DFT results

compound; system; functional; remark; result
bare ruthenium(0001); "reaction Ru(tmm)(CO)3 → C7H5O3Ru* + H* (by C-H scission; Ru(tmm)(CO)3 = tricarbonyl(trimethylenemethane)ruthenium) at a full inhibitor layer of hexanethiol (bound by HexSH → C6H13S* + ½ H2; 5.7 per nm²), less one molecule per cell,, 1.57 nm² cell"; optB88-vdW//r²SCAN+rVV10; not checked against measurements; "transition-state energy (relative to the separated reactants) 0.85 eV; activation barrier (from the adsorbed state) 1.64 eV; shift of the transition-state energy by the inhibitor (inhibited less uninhibited surface, each at its best site) 3.58 eV; reaction energy (from the separated reactants to the adsorbed products) 0.32 eV"
clean TiN(100); "reaction [C4H10O3P]* + Ru(tmm)(CO)3 → [C4H10O3P]Ru(tmm)(CO)2* + CO (Ru(tmm)(CO)3 = tricarbonyl(trimethylenemethane)ruthenium) at a full inhibitor layer of butylphosphonic acid (bound by BuPO3H2 → PC4H10O3* + ½ H2; 5.6 per nm²), 1.78 nm² cell"; rev-vdW-DF2//r²SCAN+rVV10; "not checked against measurements; from a constrained structure, not a true saddle"; transition-state energy (relative to the separated reactants) 9.16 eV
Si(100)-(2×1):Cl with one Cl on each dimer atom; "etch step (*Ge)SiCl3 + Cl(g) → *Ge• + SiCl4(g) (Cl• breaking the last Si-Ge back bond, from the Si side; once the site has reacted with 2 Cl2; Ge in place of two of the site's Si neighbours), 1.18 nm² cell"; HSE06-D3(BJ)//r²SCAN+rVV10; "this method missed its lab check on barriers; includes the strain of a crowded layer; semilocal DFT tends to lower or remove radicals' barriers; without the halogen atom's spin-orbit coupling"; transition-state energy (relative to the separated reactants) 0.30 eV
amorphous HfO2 with 6.7×10¹⁴ OH/cm²; "reaction O-H* + HfCl4 → O-HfCl3* + HCl at a full inhibitor layer of methanesulfonic acid (bound by MeSO3H + OH* → CH3SO3* + H2O; 4.2 per nm²), less one molecule per cell,, 1.19 nm² cell"; rev-vdW-DF2//r²SCAN+rVV10; "not checked against measurements; one patch of a glass that a learned potential made; the reference layer relaxed to a lower form"; "transition-state energy (relative to the separated reactants) -0.24 eV; activation barrier (from the adsorbed state) 0.71 eV; shift of the transition-state energy by the inhibitor (inhibited less uninhibited surface, each at its best site) 1.08 eV; reaction energy (from the separated reactants to the separated products) -0.34 eV"
amorphous SiO2 with 4.1×10¹⁴ OH/cm²; "reaction O-[C8H11O2Si]* + HfCp(NMe2)3 → O-Hf(C5H5)(NMe2)2* + [C8H11O2Si]NMe2 (HfCp(NMe2)3 = (cyclopentadienyl)tris(dimethylamido)hafnium) at a full inhibitor layer of trimethoxy(phenyl)silane (bound by SiPh(OMe)3 + H* → SiC8H11O2* + CH4O; 2.1 per nm²), less one molecule per cell,, 1.45 nm² cell"; rev-vdW-DF2//r²SCAN+rVV10; "not checked against measurements; an unconfirmed saddle; one patch of a glass that a learned potential made; the reference layer relaxed to a lower form; the slab has a lower form"; "transition-state energy (relative to the separated reactants) 0.85 eV; activation barrier (from the adsorbed state) 1.85 eV"
a-Si3N4 with an areal density of 4.3 per nm² for NH2 and 4.3 per nm² for NH; "reaction Mo(CO)6 → MoC6O6(NH2)* (in which the surface's Si-N bond parts, with what it took from the surface in brackets) at a full inhibitor layer of benzotriazole (bound by benzotriazole + NH2* → C6H4N3* + NH3; 3.4 per nm²), less one molecule per cell,, 1.16 nm² cell"; HSE06-D3(BJ)//r²SCAN+rVV10; "not checked against measurements; from a constrained structure, not a true saddle; its edge-sharing tetrahedra may be unusually reactive; one patch of a glass that a learned potential made; the slab has a lower form"; "transition-state energy (relative to the separated reactants) 3.01 eV; activation barrier (from the adsorbed state) 3.76 eV; shift of the transition-state energy by the inhibitor (inhibited less uninhibited surface, each at its best site) 2.13 eV"
SiN:H (amorphous, H content 20 at.%, model Si44N62H26); reaction Si-H + H2S → Si-SH + H2 of one molecule with one Si-H bond, at one 1.48 Å bond picked for a low transition state, with the attacked Si bonded to 1 H and 3 N, and the leaving H to 1 Si; r²SCAN on r²SCAN+rVV10 geometries; "barely checked against measurements; the glass is a bond-switching model; other bonds change too; probably about 0.2 eV too low, to judge by coupled cluster on molecules"; "transition-state energy (relative to the free gas and the empty glass) 1.43 eV; activation barrier (from the molecule's lowest state beside the bond) 1.90 eV"
bare tungsten(110); "reaction MoCl5 → MoCl4* + Cl* at a full inhibitor layer of pentanenitrile (bound by BuCN → C5H8N* + ½ H2; 2.7 per nm²), 1.48 nm² cell"; optB88-vdW//r²SCAN+rVV10; "not checked against measurements; an unconfirmed saddle; the inhibitors move aside, over an unknown barrier"; "transition-state energy (relative to the separated reactants) -1.29 eV; activation barrier (from the adsorbed state) 0.46 eV; shift of the transition-state energy by the inhibitor (inhibited less uninhibited surface, each at its best site) 4.71 eV"
Si27C18O45H54 model of organosilicate glass (SiCOH) with a methyl-to-silicon ratio of 2:3; reaction Si-CH3 + HF → Si-F + CH4 of one molecule with one Si-CH3 bond, lowest found in a search over such bonds; r²SCAN+rVV10; "barely checked against measurements; the glass is a bond-switching model; probably about 0.2 eV too low, to judge by coupled cluster on molecules"; transition-state energy (relative to the free gas and the empty glass) 1.24 eV
bare Cu(111); "reaction Ru(EtCp)2 → C14H17Ru* + H* (by C-H scission; Ru(EtCp)2 = bis(ethylcyclopentadienyl)ruthenium) at a full inhibitor layer of 1-octanethiol (bound by OctSH → C8H17S* + ½ H2; 6.1 per nm²), 1.48 nm² cell"; r²SCAN+rVV10; "not checked against measurements; a structure isn't fully relaxed; a surface atom is drawn up, over an unknown barrier; from a constrained structure, not a true saddle"; "transition-state energy (relative to the separated reactants) 9.06 eV; activation barrier (from the adsorbed state) 9.51 eV; shift of the transition-state energy by the inhibitor (inhibited less uninhibited surface, each at its best site) 9.11 eV"
amorphous Al2O3 with 7.2×10¹⁴ OH/cm²; "reaction O-[C4H12NSi]* + MoF6 → O-MoF5* + [C4H12NSi]F at a full inhibitor layer of bis(dimethylamino)dimethylsilane (bound by SiMe2(NMe2)2 + H* → SiC4H12N* + C2H7N; 1.8 per nm²), 1.11 nm² cell"; rev-vdW-DF2//r²SCAN+rVV10; "not checked against measurements; an unconfirmed saddle; one patch of a glass that a learned potential made; the slab has a lower form"; transition-state energy (relative to the separated reactants) 0.24 eV
bare Mo(110); "reaction [C6H17N2Si]* + Mo(MeCp)(CO)2(NO) → [C6H17N2Si]Mo(MeCp)(CO)(NO)* + CO (Mo(MeCp)(CO)2(NO) = dicarbonyl(methylcyclopentadienyl)(nitrosyl)molybdenum) at a full inhibitor layer of bis(dimethylamino)dimethylsilane (bound by SiMe2(NMe2)2 → SiC6H17N2* + ½ H2; 2.0 per nm²), 1.54 nm² cell"; r²SCAN+rVV10; "not checked against measurements; an unconfirmed saddle"; "transition-state energy (relative to the separated reactants) 1.65 eV; activation barrier (from the adsorbed state) 2.35 eV"
hydrogenated amorphous silicon carbonitride (SiCN:H) with 39% H (modelled as Si36N22C28H54); reaction Si-C + HCl → Si-Cl + H-C of one molecule with one Si-C bond, at one 1.92 Å bond picked for a low transition state, with the attacked Si bonded to 2 N and 2 C, and the leaving C to 1 H and 3 Si at angles of 93°, 102° and 146° to the bond; PBE0-D3(BJ) on r²SCAN+rVV10 geometries; "barely checked against measurements; the glass is a bond-switching model; probably about 0.2 eV too low, to judge by coupled cluster on molecules; the highest of 2 saddles"; "transition-state energy (relative to the free gas and the empty glass) -0.05 eV; activation barrier (from the molecule's lowest state beside the bond) 0.31 eV"